{"formula": "P at the Σ9 (114)[1-10] symmetric tilt grain boundary in bcc Mo", "case": "most stable site, one solute atom per 0.84 nm²", "xc": "r2SCAN", "shortest P-Mo distance from the solute [angstrom]": 2.48, "P solute charge from Bader analysis [e]": -1.21, "P solute Voronoi volume [Å³]": 13.9}
{"formula": "P at the Mo(110)/TiN(111) coincidence interface with N-terminated TiN", "case": "lowest-energy site, one solute atom per 0.98 nm², 14:13 surface unit cell match, twist angle 0.8°, TiN strain 0.2% and -2.7%", "xc": "r2SCAN", "remark": "an idealized interface, with no sites tried inside the TiN", "shortest P-Mo distance from the solute [angstrom]": 2.57, "P solute charge from Bader analysis [e]": -1.04, "P solute Voronoi volume [Å³]": 15.5}